Simulation summary

reaction of AlCl₃ with Si₂H₆ to form Al(SiH₃)Cl₂ and SiH₃Cl in the gas phase | r2SCAN-D4//ωB97X-D3(BJ) (remark: not checked against measurements) | H(products) − H(reactants) at 298 K: 56.2 kJ mol⁻¹
gas-phase reaction SiClI3 → SiClI + I2 | CCSD(T)//PBE0-D3(BJ) (remark: not checked against measurements) | 298 K enthalpy of reaction: 281.3 kJ mol⁻¹
gas-phase reaction GeMe3(NEtMe) → GeMe3(NHMe) + C2H4 | ωB97M-V//PBE0-D3(BJ) (remark: not checked against measurements) | molar enthalpy of reaction, Δ_rH_m, at 298 K: 77.6 kJ mol⁻¹ | ΔG (298 K, 1 bar): 26 kJ mol⁻¹ | ΔG (500 K, 1 bar): -9 kJ mol⁻¹ | ΔG (700 K, 1 bar): -44 kJ mol⁻¹
gas-phase reaction SiMe3(NMe2) + H2O → SiMe3(OH) + HNMe2 | ωB97M-V//PBE0-D3(BJ) in PySCF (remark: not checked against measurements) | molar enthalpy of reaction, Δ_rH_m, at 298 K: -44.6 kJ mol⁻¹
gas-phase reaction Zr(NHEt)(NMe2)3 → ZrH(NMe2)3 + HN=CHMe | PBE0-D3(BJ) (remark: not checked against measurements) | molar enthalpy of reaction, Δ_rH_m, at 298 K: 188.1 kJ mol⁻¹ | ΔS_rxn at 298 K and 1 bar: 156 J/(mol K)
gas-phase reaction Al(OMe)3 + NH3 → Al(NH2)(OMe)2 + MeOH | ωB97M(2)//PBE0-D3(BJ) (remark: not checked against measurements) | molar enthalpy of reaction, Δ_rH_m, at 298 K: 42.5 kJ mol⁻¹
gas-phase ligand exchange between ZrF₄ and AlH₃ to form ZrHF₃ and AlH₂F | CCSD(T)//ωB97X-D3(BJ) (remark: not checked against measurements) | H(products) − H(reactants) at 298 K: 30.2 kJ mol⁻¹
gas-phase reaction CoCl2 + SiH4 → CoHCl + SiH3Cl | r2SCAN-D4//PBE0-D3(BJ) (remark: not checked against measurements) | molar enthalpy of reaction, Δ_rH_m, at 298 K: 84.8 kJ mol⁻¹
gas-phase reaction GeH3(tBu) → GeH4 + Me2C=CH2 | PBE0-D3(BJ) (remark: not checked against measurements) | molar enthalpy of reaction, Δ_rH_m, at 298 K: 96.9 kJ mol⁻¹ | ΔS_rxn at 298 K and 1 bar: 153 J/(mol K)
gas-phase reaction MoCl5 + cyclo[OSiH2OSiH2OSiH2OSiH2] → Mo(OSiH2OSiH2OSiH2OSiH2Cl)Cl4, second reactant: a molecular model of a siloxane ring of four Si; surface modeled: silica | ωB97M-V//ωB97X-D3(BJ) (remark: not checked against measurements) | H(products) − H(reactants) at 298 K: -43.8 kJ mol⁻¹ | free enthalpy of reaction Δ_rG at 100 °C and 1 bar: 22.5 kJ mol⁻¹ | free enthalpy of reaction Δ_rG at 200 °C and 1 bar: 41.2 kJ mol⁻¹ | free enthalpy of reaction Δ_rG at 300 °C and 1 bar: 59.7 kJ mol⁻¹ | free enthalpy of reaction Δ_rG at 400 °C and 1 bar: 78.1 kJ mol⁻¹
gas-phase reaction Ru(EtCp)(dmpd) + Si(OH)4 → Ru(OSi(OH)3)(dmpd) + EtCpH, second reactant: a molecular model of a silanol, in a model with no Si-H; surface modeled: silica; EtCpH: 1-ethylcyclopentadiene, dmpd: 2,4-dimethylpentadienyl | ωB97M-V//ωB97X-D3(BJ) (remark: not checked against measurements; the new group bends back onto the metal, which a surface may not allow) | H(products) − H(reactants) at 298 K: 190.9 kJ mol⁻¹ | free enthalpy of reaction Δ_rG at 100 °C and 1 bar: 183.0 kJ mol⁻¹ | free enthalpy of reaction Δ_rG at 200 °C and 1 bar: 181.8 kJ mol⁻¹ | free enthalpy of reaction Δ_rG at 300 °C and 1 bar: 180.8 kJ mol⁻¹ | free enthalpy of reaction Δ_rG at 400 °C and 1 bar: 179.9 kJ mol⁻¹
gas-phase reaction Co(MeCp)2 + HF → Co(MeCp)F + MeCpH | PBE0-D3(BJ) (remark: not checked against measurements; a ground state's spin is unsure) | molar enthalpy of reaction, Δ_rH_m, at 298 K: 57.7 kJ mol⁻¹ | ΔS_rxn at 298 K and 1 bar: 73 J/(mol K)
the gas-phase oxidative addition NbCp(CO)3 + H2 → NbH2Cp(CO)3 | PBE0-D3(BJ)//ωB97X-D3(BJ) (remark: the same calculation in ωB97M-V missed its lab check on transition metals' reaction enthalpies) | H(products) − H(reactants) at 298 K: -80.2 kJ mol⁻¹
gas-phase ligand exchange between Ni(CH₂CHCH₂)₂ and AlCl₃ to form Ni(CH₂CHCH₂)Cl and Al(CH₂CHCH₂)Cl₂ | r2SCAN-D4//ωB97X-D3(BJ) (remark: not checked against measurements) | H(products) − H(reactants) at 298 K: 123.8 kJ mol⁻¹
vapor-phase CH₃OH addition to MoOCl₄ producing Mo(CH₃O)(OH)Cl₄ | CCSD(T)//ωB97X-D3(BJ) (remark: not checked against measurements) | H(products) − H(reactants) at 298 K: 23.8 kJ mol⁻¹
gas-phase reaction cyclo[C(CH2CH3)(SiCl3)CHCHCHCH] → cyclo[C(CHCH3)CHCHCHCH] + SiHCl3 | ωB97M(2)//PBE0-D3(BJ) (remark: not checked against measurements) | 298 K enthalpy of reaction: 124.6 kJ mol⁻¹